| Compound | Case | Functional | Remark | Initial-state energy relative to the isolated neutral passivated site and gas-phase HF [eV] |
|---|---|---|---|---|
| SiO2 on strained Si0.75Ge0.25(001), lattice-matched in-plane to Si | Si dangling bond (backed by two Si and one Ge, a model of the Pb1 centre) near the interface, 1.0 Å into the Si0.75Ge0.25 from interface 1, total charge 0, reaction: Si-H + HF → Si-F + H2 | HSE06 | one path at one site in one model; the reactants have a lower arrangement; not checked against measurements | 0.08 |